Computed values

We ran r2SCAN on HSE06 geometries on Li$_\text{C}$ in cubic diamond (carbon) (charge -1, spin 1, about Cs symmetry, nucleus: C with 4 C at 1.49 to 1.55 Å, 1.49 Å from the atom with the most spin, mean of 2 alike) (remark: in a test radical the isotropic part was over 25% off the all-electron value) and found that its ¹³C Fermi contact term a is -7.05 MHz and its ¹³C anisotropic hyperfine parameter b (A∥ = a + 2b) is 1.01 MHz.

When Ag on Si's site in 3C-SiC (space group F-43m) (3C polytype, charge +1, spin 1, about C3v symmetry, nucleus: C with 4 Si at 1.89 Å, 2.92 Å from the atom with the most spin, mean of 3 alike) is calculated with HSE06 hybrid DFT, the ¹³C Fermi contact term a is 4.63 MHz, the ¹³C anisotropic hyperfine parameter b (A∥ = a + 2b) is 1.76 MHz, the site spin magnetisation (Voronoi-cell integration) is 0.030 electrons, the s-orbital spin population in the atom's PAW sphere is 0.002 electrons and the atomic p spin population ρ$_p$ (PAW sphere) is 0.018 electrons.